Computed values

PBEsol + Boltzmann transport run on thin melt-quenched Ru film on CsCl-structured IrAl(110), film areal density 32×10¹⁴ cm⁻², averaged over 2 structural models, A = 101 Å² (remark: the same calculation in r2SCAN missed its lab check on pure metals; a learned potential made the layer; so thin a layer can crystallize, which makes the result depend on the cell; a wider cell would probably scatter more) finished: diffusivity of surface scattering, 1 - p (0 if perfectly specular) = 0.303, resistivity size-effect coefficient per surface, Δρ × t, thick-film limit, average over current directions = 12.37 μΩ cm nm, dρ/d(1/t) per surface in the thick-film limit, J ∥ [001] = 4.46 μΩ cm nm, dρ/d(1/t) per surface in the thick-film limit, J ∥ [1-10] = 20.04 μΩ cm nm
LAK + Boltzmann transport run on C-adsorbed fcc Rh(100), 1 C atom per simulation cell, lateral cell area of 116 Å² (remark: the same calculation in r2SCAN missed its lab check) finished: diffusivity of surface scattering, 1 - p (0 if perfectly specular) = 0.562, thickness-normalized surface resistivity contribution, Δρ·t per surface, thick film = 3.71 μΩ cm nm, σd (diffuse scattering, per defect) = 14.2 Å², added resistivity × thickness versus the clean surface, scaled to one defect per nm² = 0.94 μΩ cm nm
PBEsol + Boltzmann transport run on Pd/Si-terminated Fe2P-type Pd2Si(0001) with one adsorbed C atom per cell, cut with its top layer 1.75 Å above the next (Pd/Si) layer, termination variant 1, 145 Å² surface cell (remark: the same calculation in r2SCAN missed its lab check on pure metals) finished: diffusivity of surface scattering, 1 - p (0 if perfectly specular) = 0.638, thickness-normalized surface resistivity contribution, Δρ·t per surface, thick film = 33.06 μΩ cm nm, σd (diffuse scattering, per defect) = 83.7 Å², added resistivity × thickness versus the clean surface, scaled to one defect per nm² = 43.35 μΩ cm nm
PBEsol + Boltzmann transport run on one titanium atom per cell adsorbed on CsCl-type IrAl(110), lateral cell area of 101 Å² (remark: the same calculation in r2SCAN missed its lab check on pure metals; a wider cell would probably scatter more) finished: diffusivity of surface scattering, 1 - p (0 if perfectly specular) = 0.353, resistivity size-effect coefficient per surface, Δρ × t, thick-film limit, average over current directions = 14.43 μΩ cm nm, dρ/d(1/t) per surface in the thick-film limit, J ∥ [001] = 10.48 μΩ cm nm, dρ/d(1/t) per surface in the thick-film limit, J ∥ [1-10] = 18.24 μΩ cm nm, σd (diffuse scattering, per defect) = 12.2 Å², added resistivity × thickness versus the clean surface, scaled to one defect per nm² = 4.99 μΩ cm nm
LAK + Boltzmann transport run on pristine Si-terminated (001) surface of MnP-type NiSi, cleaved so that the top layer lies 0.59 Å above the next layer, (Ni), surface cell of 103 Å² (remark: the same calculation in r2SCAN missed its lab check on pure metals; the bare face reconstructs in this cell) finished: diffusivity of surface scattering, 1 - p (0 if perfectly specular) = 0.421, resistivity size-effect coefficient per surface, Δρ × t, thick-film limit, average over current directions = 7.55 μΩ cm nm, dρ/d(1/t) per surface in the thick-film limit, J ∥ [010] = 8.56 μΩ cm nm, dρ/d(1/t) per surface in the thick-film limit, J ∥ [100] = 6.50 μΩ cm nm, surface diffuseness 1 − p of the unrelaxed structure (0 = fully specular) = 0.170, Δρ·d per surface, thick-film limit, p = 0 = 17.95 μΩ cm nm
r2SCAN + Boltzmann transport run on silicon-terminated CoSi2(111) (C1, CaF2 prototype) carrying one chemisorbed or physisorbed Ti atom per cell, cleaved so that the top layer lies 0.77 Å above the next layer, (Co), surface cell of 147 Å² (remark: this method missed its lab check on pure metals) finished: diffusivity of surface scattering, 1 - p (0 if perfectly specular) = 0.582, thickness-normalized surface resistivity contribution, Δρ·t per surface, thick film = 10.99 μΩ cm nm, σd (diffuse scattering, per defect) = 39.4 Å², added resistivity × thickness versus the clean surface, scaled to one defect per nm² = 7.44 μΩ cm nm
r2SCAN + Boltzmann transport run on Al-terminated L12 Al3Sc(100) under a thin melt-quenched SiO2 layer, film areal density 38×10¹⁴ cm⁻², averaged over 2 structural models, A = 134 Å² (remark: this method missed its lab check on pure metals; a learned potential made the layer) finished: diffusivity of surface scattering, 1 - p (0 if perfectly specular) = 0.677, thickness-normalized surface resistivity contribution, Δρ·t per surface, thick film = 18.16 μΩ cm nm
r2SCAN + Boltzmann transport run on bcc W(100) roughened by a half-monolayer strip of its own atoms between two straight steps, terrace width of about 12.7 Å, 80 Å² surface unit cell (remark: this method missed its lab check; the bare face reconstructs in this cell) finished: diffusivity of surface scattering, 1 - p (0 if perfectly specular) = 0.770, resistivity size-effect coefficient per surface, Δρ × t, thick-film limit, average over current directions = 14.97 μΩ cm nm, (ρ − ρ_bulk)·t per surface of a thick film (current along [001], ∥ steps) = 14.58 μΩ cm nm, per-surface coefficient of the 1/thickness term in thick-film resistivity along [010], across the steps = 15.37 μΩ cm nm